Computed values

Calculations on F6LiMg2Na (#38) with GGA-PBEsol yield an average bond length from Li to its 8 closest atoms of 2.313 Å.